DFT results

crystal; case; functional; remark; photoluminescence peak energy for radiative recombination of a conduction-band electron with the defect in charge state +1 [eV]
h-boron nitride; Pd in an interstitial position (Pdᵢ); r2SCAN+rVV10 with HSE06 band edges; "a lower state may be missing; such peaks were too low in GaN"; 3.47